## interstitial H near SiO2 on polar Al0.25Ga0.75N faces, 3.6 Å into the amorphous SiO2 from interface 2, the N face, (000-1), of Al0.25Ga0.75N against SiO2, bonded to 1 O at charge +1, bonded to 1 Ga at charge -1
HSE06 hybrid DFT results
remark: one site in one model; includes a wider rearrangement of the stack; this method missed its lab check
transition level above valence band of Al0.25Ga0.75N (+1/-1): 3.30 eV
transition level below conduction band of Al0.25Ga0.75N (+1/-1): 0.42 eV
transition level above valence band of amorphous SiO2 (+1/-1): 4.15 eV
transition level below conduction band of amorphous SiO2 (+1/-1): 3.32 eV